Task: estimate the RPBE-D3//r2SCAN+rVV10 result for SiH2Cl2 on fluorinated monoclinic ZrO2(001) with F_br at 7.5 nm⁻² (coverage 0.93 per nm², reacted: split into SiH2Cl (on O and Zr) and Cl (on Zr), 1 Si-Cl bond opened) (remark: not checked against measurements; other products may be lower).
Answer: adsorption energy with surface reaction, referenced to the gas-phase molecule (exothermic negative) -1.18 eV

Q: What does vdW-DF2 give for MoF6/TiN(111) (Ti-terminated, clean) (coverage 1.08 per nm², reacted: split into MoF2 (on Ti) and 4 × F (on Ti), 4 Mo-F bonds opened) (remark: the same calculation in r2SCAN+rVV10 missed its lab check; other products may be lower)?
A: The adsorption energy with surface reaction, referenced to the gas-phase molecule (exothermic negative) is -12.19 eV.

Q: What does r2SCAN+rVV10 give for EtSH adsorbed on bare WC(0001), ending in W (coverage 1.14 per nm², reacted: split into C2H5S (on W) and H (on W), 1 S-H bond opened) (remark: this method missed its lab check; other products may be lower)?
A: The adsorption energy with surface reaction, referenced to the gas-phase molecule (exothermic negative) is -3.94 eV.

Q: What does HSE06-D3//r2SCAN+rVV10 give for Cl2 adsorbed on fluorinated bixbyite Y2O3(111), with 3.1 bridging F per nm² (coverage 0.52 per nm², reacted: split into Cl (on Y) and Cl (on O), 1 Cl-Cl bond opened) (remark: not checked against measurements; other products may be lower)?
A: The adsorption energy with surface reaction, referenced to the gas-phase molecule (exothermic negative) is -2.24 eV.